KRb₂YI₆ (R3̄) | r2SCAN (remark: doubtful) | average electron effective mass: 2.54 mₑ
Hf2Ti3Ir (R-3m) | MACE-MPA-0 (machine-learned potential) | highest Gamma-point phonon wavenumber of the calculated cell: 240.2 1/cm
ZrAuCu₄ (F4̄3m), (111) in-plane biaxial strain of +1.6% | r2SCAN | unit cell dimension a: 6.965 angstrom | ρ_calc: 10.67 g/cc | mean nearest-neighbor separation: 2.571 angstrom | shortest center-to-vertex distance in the Cu coordination polyhedron: 2.433 angstrom | longest Cu bond length in the first coordination shell: 2.493 angstrom | lattice strain Δd/d0 of the (111) planes: -1.239 %
Rb₄AuHCl₂ (P2/m) | MACE-MPA-0 (machine-learned potential) | K0: 16 GPa
SnSiO4 (P2/c) | PET-OMat-S (machine-learned potential) | arithmetic mean of the Voigt and Reuss shear moduli: 112.7 GPa | E_VRH: 288.2 GPa | Poisson's ratio (Voigt–Reuss–Hill average): 0.278 | longitudinal wave velocity of the polycrystalline aggregate: 7.922 km/s | shear sound speed (polycrystalline): 4.392 km/s | elastic Debye temperature θD: 676.5 K
Y₃ScO (Pm3̄m) | PBEsol | lowest zone-center optical phonon frequency (negative if imaginary): 142.1 1/cm | dimensionless electron–phonon coupling λel-ph: 0.775 | electronic mean free path ℓ at 300 K: 2.504 nm
InB₂AlN₄ (I4̄) | MACE-MPA-0+D3(BJ) (machine-learned potential) | lowest zone-center optical phonon frequency (negative if imaginary): 214.8 1/cm
YAuSe₂ (R3̄m) | HSE06 | calculated Eg^dir: 3.218 eV
CaPtPb₂O₆ (Cmmm), +1.5% axial strain in the [100] direction | MS-B86bl (remark: doubtful: the average over energy may be far from the value at the Fermi level itself, and can even change the other way) | D(E) averaged from about 0.2 eV below to about 0.2 eV above EF: 0.317 states/eV per atom
Rb₂NaAuO (P4/mmm) | SOGGA11 | K0: 9 GPa
Ca₂SnTe₃ (Immm) | MS0 | ΔHf: -1.22 eV per atom
Al₄La (I4/mmm), at the lattice parameters of Mg₄La | vdW-DF-C09 | D(E) averaged from about 0.2 eV below to about 0.2 eV above EF: 0.643 states/eV per atom
Cu₄Zn₂Si₂Se₅S₃ (P1) | r2SCAN | hole effective mass mh* harmonically averaged over directions: 0.560 mₑ | highest Gamma-point phonon wavenumber of the calculated cell: 480.7 1/cm | enthalpy of mixing ΔH_mix from the Pmn21 end members Cu₂ZnSiS₄ and Cu₂ZnSiSe₄: 2.029 meV atom⁻¹
hcp nickel | r2SCAN | ρ_calc: 9.249 g/cc | mean nearest-neighbor separation: 2.443 angstrom | unit cell dimension a: 2.443 angstrom | c-axis length: 4.077 angstrom | average nearest-neighbor distance at the 12-coordinate Ni site: 2.461 angstrom; vs experiment: a = 2.495, c = 4.088 Å (α, hcp, 298 K); Ni (cubic, Fm-3m): density = 8.9 g/cm³ (293 K)
HfScCu (P4/nmm), at the lattice parameters of HfTiCu | PBEsol | near-EF spin polarization: -17.43 %
CoNiCuSn₂ (P3m1), (112̄0) in-plane biaxial strain of +2% | optB86b-vdW | volume per atom: 16.1 Å³/atom